Task: estimate the DD-r2SCAN result for the complex formed by Ti substituting for Hf and Mg substituting for Hf in monoclinic hafnium(IV) oxide (net spin 0 μB at charge 0 and 1 μB at charge -1, in a metastable form at charge 0) (remark: may be a broken-symmetry spin state; one charge is never the lowest (negative U); from an extrapolated curve; such values missed their lab check).
Answer: reorganisation energy λ for q = 0, starting at the q = -1 equilibrium geometry 1.21 eV and mean number of phonons emitted (Huang–Rhys factor) on relaxing in charge state 0 from the charge -1 geometry 40

Q: What does ωB97M-V/SMD//B3LYP-D4 give for the third intermediate in the aqueous cleavage of the Si-N bond of Si(NH2)2(OH)-N(SiH3)2 (a cluster model of silicon nitride) by two HF (3 further explicit waters, etchant at 1 mol/L, its parts already together, associative path; at this point: adduct)?
A: The Wiberg bond order (WBO) of the silicon–nitrogen bond to the leaving group is 0.60, the IAO net charge q(Si) of the central atom is 1.83 e and the partial charge on the leaving nitrogen from intrinsic atomic orbital analysis is -1.33 e.

Q: What does r²SCAN give for an O atom (bonded to 1 In and 2 Ga; 3.54 Å from the defect) at an O vacancy holding one H (charge +1; as H on metal; the missing O was bonded to 1 In and 2 Ga; nearest metals Ga at 1.7 Å, In at 2.0 Å, Ga at 2.6 Å, Ga at 3.3 Å and In at 3.4 Å) in amorphous In-Ga mixed oxide with a molar In-to-Ga ratio of 1:2 (remark: such values missed their lab check; a learned potential made the glass)?
A: The nuclear quadrupole coupling constant C_Q of ¹⁷O is 6.34 MHz and the asymmetry parameter η of the electric field gradient tensor is 0.32.

Task: estimate the r2SCAN+rVV10 result for the etch step (*N)2SiF2 + HF(g) + H2O(g) → (*N)SiF3 + *NH + H2O(g) (HF breaking the Si-N back bond, with H2O as the proton's relay; once the site has reacted with 1 HF; the site also has a dative bond to *NH2) on β-Si3N4(0001) with 6.0 NH2 and 6.0 NH per nm² (1.50 nm² cell) (remark: a proton is already shared or passed in the adsorbed state).
Answer: ΔZPE of co-adsorption of both reactants, pre-reaction 0.16 eV

Task: estimate the r2SCAN+rVV10 result for a gain peak (mostly the antisymmetric deformation of CH3 bonded to C) in the infrared difference spectrum (after less before, reacting groups only, field normal to the surface, 20 cm-1 line width) of the step O-H* + Hf(MeCp)2Me(OMe) → O-Hf(MeCp)Me(OMe)* + MeCpH on hydroxylated (101) face of α-cristobalite SiO2 with 4.9 OH nm⁻² present as single silanols (1.6 nm² cell) (remark: not checked against measurements; the product may have lower forms).
Answer: height-matched single-line IR intensity gained per simulation cell 5.7 km/mol

Task: estimate the HSE result for Co substituting for Ge in zinc blende Ge0.5Si0.5 in F-43m (ordered model, neutral, 1 unpaired electron) (remark: rough, as its electronic state depends on the k-points).
Answer: minimum principal value of the onsite force-constant tensor Φii of the cobalt atom 9.7 eV/Å², intermediate principal value of the onsite force-constant tensor Φii of the cobalt atom 9.7 eV/Å² and maximum principal value of the onsite force-constant tensor Φii of the cobalt atom 12.5 eV/Å²

Q: What does r2SCAN on HSE06 geometries give for the complex formed by a Mg vacancy and N substituting for O in magnesium monoxide (charge 0, spin 1/2, about Cs symmetry, nucleus: Mg with 5 O at 2.00 to 2.15 Å, 2.55 Å from the atom with the most spin) (remark: this charge is never the stable one)?
A: The ²⁵Mg quadrupolar coupling constant CQ is 10.6 MHz and the atomic spin population (Voronoi partitioning) is 0.005 electrons.

Q: What does r2SCAN ΔSCF on r2SCAN+rVV10 geometries give for a C atom (bonded to O and 2 C, and to O of the surface) of intact adsorbed hexafluoroacetylacetone (enol) on clean Cu2O(111) slab (coverage 0.81 per nm²) (remark: not checked against measurements; another termination may be more stable; the surface is metastable, as it has a lower form; includes a rearrangement of the slab; at best metastable, as a reacted form is lower)?
A: The initial-state part of the C 1s shift (relative to C bonded to O and 2 C in gaseous Hhfac, 1.23, 1.43 and 1.54 Å from its heavy neighbours) is 0.73 eV.

Task: estimate the r²SCAN result for an O atom (bonded to 2 In and 1 Ga; 2.42 Å from the defect) at interstitial H (charge -1; as H on metal; nearest metals Zn at 1.6 Å, In at 2.0 Å, In at 2.7 Å, Ga at 3.1 Å and In at 3.4 Å) in amorphous InGaZnO_x (In/Ga/Zn molar ratio 3/1/1) (remark: not checked against measurements; a learned potential made the glass; usually not the lowest form at this charge; without the cell's charged background, about 0.2 eV higher per unit of positive charge; with the core hole its sign may differ).
Answer: O 1s BE shift (initial state only) vs. mean O BE of the defect-free film -0.68 eV and initial-state chemical shift of the O 1s XPS binding energy from the same atom's defect-free value -0.57 eV

Q: What does DD-PBE0 give for an interstitial O2 molecule in amorphous In-Ga-Zn oxide (In:Ga:Zn = 2:1:3) (mean over sites beside voids) (remark: a learned potential made the glass; not checked against measurements, and a related check on crystals missed)?
A: The defect correlation energy U_eff is 0.13 eV.

Task: estimate the RPBE//rev-vdW-DF2 result for cyclo[CH(SiH3)CHCHCHCH] on the Ni/Si-terminated NiSi (010) facet (axis convention b < a < c) (remark: the same calculation in rev-vdW-DF2 missed its lab check).
Answer: adsorbate binding energy (negative = attractive) -1.03 eV and formation energy taking SiH4(g), CH4(g) and H2(g) as reference states 5.64 eV

Q: What does r²SCAN give for the complex formed by S on a lattice site and N on a lattice site in elemental silicon (net spin 0 μB at charge +1 and 1 μB at charge 0) (remark: depends on the cell's size; this method missed its lab check)?
A: The donor level (+1/0) above Ev is 0.71 eV and the donor level (+1/0) below Ec is 0.07 eV.

Task: estimate the HISS result for the complex formed by a C vacancy and P substituting for Si in 4H-carborundum (on the hexagonal site of Si and the quasi-cubic site of C, net spin 1 μB at charge 0 and 0 μB at charge -1) (remark: such values missed their lab check).
Answer: reorganisation energy λ for q = 0, starting at the q = -1 equilibrium geometry 0.63 eV, mean number of phonons emitted (Huang–Rhys factor) on relaxing in charge state 0 from the charge -1 geometry 19, effective phonon energy at charge 0, 0/-1 configuration coordinate 29 meV, reorganisation energy λ for q = -1, starting at the q = 0 equilibrium geometry 0.63 eV, mean number of phonons emitted (Huang–Rhys factor) on relaxing in charge state -1 from the charge 0 geometry 15 and effective phonon energy at charge -1, 0/-1 configuration coordinate 38 meV

Task: estimate the rev-vdW-DF2//r2SCAN+rVV10 result for initially unpassivated ruthenium (10-10) surface with nitrogen adsorbed to an areal density of 4.4 atoms/nm² (0.92 nm² cell) (remark: r2SCAN+rVV10 missed its lab check on level shifts; r2SCAN+rVV10's magnetism here may be an artefact).
Answer: E_vac − EF 5.60 eV and work function change relative to the unmodified surface 0.59 eV

Task: estimate the r²SCAN result for dissolved Ge in NbAl3 in I4/mmm (rich limits set by the pure elements or spontaneous vacancies, ignoring other compounds) (remark: this method missed its lab check).
Answer: equilibrium Ea for Al-vacancy-assisted diffusion from the ground-state site, Nb-rich 2.63 eV and Al-rich equilibrium activation enthalpy of diffusion via V_Al, with its most stable site as the zero of energy 3.27 eV

Q: What does r2SCAN+rVV10 on rev-vdW-DF2 geometries give for an ordered monolayer of the phosphonic acid C12H27O3P (R-PO(OH)2 → RPO3H* + ½ H2, R = dodecyl) on bare ZrN(100) (remark: not checked against measurements; a small difference, which magnifies errors)?
A: The energy change per molecule added on taking the packing density from 3.18 to 3.82 per nm² (negative if energy is released) is -5.4 eV and the energy change per molecule added on taking the packing density from 3.82 to 4.77 per nm² (negative if energy is released) is -4.9 eV.

Task: estimate the LDA on r2SCAN+rVV10 geometries result for a short-circuited VN(001)/wurtzite Al0.67Sc0.33N(0001)/VN(001) capacitor (8 cation planes thick, ordered alloy with zigzag chains of the rarer cation, rock-salt VN strained to fit the film, abrupt single-domain model) (remark: the same calculation in r2SCAN+rVV10 missed its lab check; sensitive to spin; includes any change in the interface's bonding).
Answer: change in electron barrier height on polarisation reversal (pointing away from the electrode minus towards it) 0.67 eV

Task: estimate the DFT-LDA result for a bilayer of ZrSSe (S-Zr-Se from the bottom) on GaSe in AbbA BcA stacking (sites lettered from the bottom, anions in capitals, strained to a common lattice) (remark: not checked against measurements).
Answer: computed VBM–CBM gap 0.5 eV

Q: What does DD-r2SCAN give for Sn substituting for Y in bixbyite yttrium sesquioxide (on the Y site with 6 O neighbours at a mean 2.28 Å, net spin 1 μB at charge 0 and 0 μB at charge -1) (remark: one charge is never the lowest (negative U); such barriers missed their lab check, and real ones can be far lower)?
A: The ΔEb for e⁻ capture (Marcus), initial charge state 0 is 0.17 eV.

Q: What does HSE give for an O vacancy with added 2 H near the interface of SiO2 on Si(001) (model 3) (0.4 Å into the amorphous SiO2 from interface 1) (remark: one site in one model; one charge is only metastable; this method missed its lab check)?
A: The (+2/0) charge transition level above the Si VBM is -0.53 eV.

Task: estimate the PBEsol ΔSCF on r2SCAN+rVV10 geometries result for a surface Ir atom (bonded to 9 Ir, and to Sn of the adsorbate; level with the adsorbate-free surface's top heavy atom) beside intact adsorbed SnCl4 on pristine Ir(111) (coverage 0.98 per nm²) (remark: its lab check passed, but had no case like this; partly dissociated, with a bond stretched by over 18%; at best metastable, as a reacted form is lower).
Answer: EB(Ir 4f7/2) (EF = 0, calibrated to one experimental line) 60.26 eV and Ir 4f7/2 binding energy shift relative to the substrate peak -0.55 eV

Task: estimate the LAK on r2SCAN geometries result for an O atom (bonded to 3 Ga; 3.30 Å from the defect) at an O vacancy (charge +2; the missing O was bonded to 3 Ga; nearest metals Ga at 1.8 Å, Ga at 2.0 Å, Ga at 2.4 Å, Ga at 3.2 Å and Ga at 3.2 Å) in amorphous Ga-Zn mixed oxide with a molar Ga-to-Zn ratio of 5:1 (remark: such values missed their lab check; a learned potential made the glass).
Answer: nuclear quadrupole coupling constant C_Q of ¹⁷O 5.30 MHz

Task: estimate the ωB97M-V/SMD//B3LYP-D4 result for the reaction of the SiGe model cluster Si(OH)3-GeH3 with OH⁻ and N(CH3)4⁺ in water that breaks the Si–Ge bond (3 further explicit waters, etchant at 1 mol/L, its parts already together, associative path) (remark: this method missed its lab check; ωB97M-V's barriers for Ge and SiGe are far above those from measured etch rates).
Answer: largest free energy barrier at 25 °C measured from the reactants or any preceding minimum 56.0 kJ mol⁻¹ and log10 of the reaction rate per bond in 1/s from the Eyring equation at 25 °C with the preassociated etchant complex at 1 M 3.0

Task: estimate the r²SCAN result for interstitially incorporated V in amorphous Ti35Al15N50 (relaxed from the largest voids, mean over sites) (remark: this method missed its lab check; a learned potential made the glass; a lower path may be missing; other atoms move most in some hops; single hops understate the barrier to diffusion).
Answer: Em of the easiest single hop 1.57 eV and transition-state solution energy for the easiest hop, relative to bulk vanadium 1.88 eV